compound & system & method & Δz of OSiF$_{2}$(OH) at 11.8 fs [Å] & Δz of OSiF$_{2}$(OH) at 22.3 fs [Å] & Δz of OSiF$_{2}$(OH) at 36.19 fs [Å] & Δz of OSiF$_{2}$(OH) at 53.39 fs [Å] & Δz of OSiF$_{2}$(OH) at 80.6 fs [Å] & Δz of OSiF$_{2}$(OH) at 116.47 fs [Å] \\
\hline
α-cristobalite SiO$_{2}$(101) (4.9 F/nm²) with 3.7 HF/nm² added & recoil ejection of OSiF2(OH) from the surface, single 12.48 eV recoil event, entire OSiF$_{2}$(OH) fragment knocked perpendicularly away from the surface, initially held by 1 O–Si bond with its O atom 2.60 Å lower than the highest atom, lateral cell area 1.63 nm², 0 K & r2SCAN molecular dynamics & 0.560 & 1.02 & 1.53 & 2.01 & 2.52 & 3.02 \\